Simulation summary

Task: estimate the DFT-r2SCAN result for Pd on the vanadium site (Pd_V) in tetragonal LaVO₄ [No. 141] (1 in 6).
Answer: lattice constant a 7.476 Å, cell parameter along the c axis 6.608 Å, mean dopant-site bond length (CN = 4) 1.860 Å and relative change in volume per atom 1.223 %

Q: What does HSEsol+SOC give for a (100)-oriented film of Nb-Ir-Cu compound NbIr₂Cu (about 8 Å thick ({110} on the underlying tetragonal axes))?
A: The calculated bandgap energy is 0.00 eV.

Task: estimate the DFT-HSE06 result for a (010)-oriented BaTeI surface [No. 71] (9.7 Å film).
Answer: average distance from each atom to its closest neighbor 3.220 Å, vertical distance between the film's topmost and bottommost nuclei 9.471 Å and min. internuclear distance 2.765 Å

Task: estimate the MEAM (force field) result for the Cr-Ni compound CrNi₅ [No. 38].
Answer: bulk modulus 184 GPa

Task: estimate the DFT-PBEsol result for strontium magnesium platinum germanide (SrMg₂PtGe) [No. 107].
Answer: density of states N(E) averaged over approximately EF ± 0.2 eV 0.460 states/eV per atom, G_VRH 26.91 GPa, Hill Young's modulus EH 70.43 GPa, c11 95.35 GPa, c12 29.97 GPa and c13 50.82 GPa

Q: What does DFT-r2SCAN give for a neutral As antisite on the P site (As_P) (site 2 of 3) in ordered NbAs₀.₃₇₅P₀.₆₂₅ [No. 35] (32-atom cell)?
A: The mean outward NN displacement Δr around the defect is 0.044 Å and the maximum change in position of a host atom is 0.045 Å.

Q: What does r2SCAN+SOC give for zirconium antimonide (ZrSb) [No. 63]?
A: The calculated bandgap energy is 0.00 eV.

Task: estimate the DFT-PBEsol result for a (001)-oriented surface of barium indium germanide (BaIn₄Ge₂) [No. 136] (11.2 Å film).
Answer: calculated bandgap energy 0.00 eV

Q: What does DFT-HSE06 give for a (001)-oriented AgNO₃ surface [No. 18] (15.3 Å film)?
A: The E_vac − E_CBM is 3.65 eV.

Q: What does DFT-HSE06 give for a (001)-oriented surface of rubidium manganese oxide (RbMnO₄) [No. 62] (7.6 Å film)?
A: The γ_surf is 0.09 J m⁻².

Q: What does DFT (LDA) give for Si on the P site (Si_P) (site 7 of 7) in indium gallium phosphide (In₄Ga₃P₇) [No. 160] (1 in 21) (remark: doubtful: it includes the strain energy of another functional's geometry)?
A: The energy of substitution is 1.56 eV.

Task: estimate the DFT (LDA) result for a 2D form of beta-TeI [No. 12] (2 layers).
Answer: VBM depth below vacuum 5.67 eV